Simulation summary

RPBE on r2SCAN geometries gives vacancy-assisted molybdenum migration in RhAl (space group Pm$\bar{3}$m, no. 221) (substitutional on the Al site, paired with an Al vacancy, chemical potentials limited by the elemental phases or spontaneous vacancy formation, competing compounds neglected) (remark: the same calculation in r2SCAN missed its lab check; diffusion in real samples may be far faster) an activation energy for diffusion including vacancy formation in the rhodium-rich limit of 2.75 eV and an activation energy for diffusion including vacancy formation in the aluminum-rich limit of 4.33 eV.
PBEsol on r2SCAN geometries predicts that vacancy-assisted germanium migration in TaN (space group P$\bar{6}$2m, no. 189) (substitutional on the Ta site, paired with a Ta vacancy, chemical potentials limited by the elemental phases or spontaneous vacancy formation, competing compounds neglected) (remark: the same calculation in r2SCAN missed its lab check; may not be converged with the cell's size; a structure wasn't relaxed in its final electronic state; diffusion in real samples may be far faster) has an activation energy for diffusion including vacancy formation in the tantalum-rich limit of 7.48 eV and an activation energy for diffusion including vacancy formation in the nitrogen-rich limit of 4.79 eV.
RPBE on r2SCAN geometries gives Pt migration by the vacancy mechanism in ZrSi2 (space group Cmcm) (on Si's site, paired with a vacancy of Si, axes c < a < b, rich limits set by the pure elements or spontaneous vacancies, ignoring other compounds) (remark: the same calculation in r2SCAN missed its lab check; diffusion in real samples may be far faster) an activation energy for diffusion including vacancy formation in the zirconium-rich limit of 1.87 eV and an activation energy for diffusion including vacancy formation in the silicon-rich limit of 2.70 eV.
PBEsol on r2SCAN geometries predicts that Y migration by the vacancy mechanism in NiAl (space group Pm-3m) (on Al's site, paired with a vacancy of Al, rich limits set by the pure elements or spontaneous vacancies, ignoring other compounds) (remark: the same calculation in r2SCAN missed its lab check; diffusion in real samples may be far faster) has an activation energy for diffusion including vacancy formation in the nickel-rich limit of 2.45 eV and an activation energy for diffusion including vacancy formation in the aluminum-rich limit of 3.57 eV.
RPBE on r2SCAN geometries predicts that Cd migration by the vacancy mechanism in TiSi2 (space group Fddd) (on Si's site, paired with a vacancy of Si, axes a < b < c, rich limits set by the pure elements or spontaneous vacancies, ignoring other compounds) (remark: the same calculation in r2SCAN missed its lab check; diffusion in real samples may be far faster) has an activation energy for diffusion including vacancy formation in the titanium-rich limit of 2.02 eV and an activation energy for diffusion including vacancy formation in the silicon-rich limit of 2.79 eV.
RPBE on r2SCAN geometries predicts that vacancy-assisted cadmium migration in MoP (space group P$\bar{6}$m2, no. 187) (substitutional on the P site, paired with a P vacancy, chemical potentials limited by the elemental phases or spontaneous vacancy formation, competing compounds neglected) (remark: the same calculation in r2SCAN missed its lab check; diffusion in real samples may be far faster) has an activation energy for diffusion including vacancy formation in the molybdenum-rich limit of 3.19 eV and an activation energy for diffusion including vacancy formation in the phosphorus-rich limit of 4.45 eV.
optB86b-vdW on r2SCAN geometries predicts that vacancy-assisted calcium migration in Ti$_2$N (space group P4$_2$/mnm, no. 136) (substitutional on the Ti site, paired with a Ti vacancy, chemical potentials limited by the elemental phases or spontaneous vacancy formation, competing compounds neglected) (remark: the same calculation in r2SCAN missed its lab check; diffusion in real samples may be far faster) has an activation energy for diffusion including vacancy formation in the titanium-rich limit of 5.89 eV and an activation energy for diffusion including vacancy formation in the nitrogen-rich limit of 3.72 eV.
r2SCAN meta-GGA predicts that Zn migration by the vacancy mechanism in Nb4N3 (space group I4/mmm) (on Nb's site, paired with a vacancy of Nb, rich limits set by the pure elements or spontaneous vacancies, ignoring other compounds) (remark: this method missed its lab check; diffusion in real samples may be far faster) has an activation energy for diffusion including vacancy formation in the niobium-rich limit of 5.04 eV and an activation energy for diffusion including vacancy formation in the nitrogen-rich limit of 3.41 eV.